First-principles data

With r²SCAN+rVV10, we obtain for Fe substituting for Ge (5-fold site) in Ru2Ge3 (space group P-4c2) (1 in 24) an energy of substitution of 2.15 eV.